Computed values

La5IrS4 (I4/m)
functional: r2SCAN+rVV10
elastic constant (C16): 7.7 GPa

ordered Sr3As1.5P0.5 (P21/c)
functional: r2SCAN+rVV10 shifted to the HSE06 gap
calculated onset above band gap: 0.12 eV
onset of direct absorption at 10 per μm: 2.27 eV
direct absorption at 589 nm: 4.8 per μm
efficiency of an ideal solar cell 0.5 μm thick by direct absorption: 28.5 %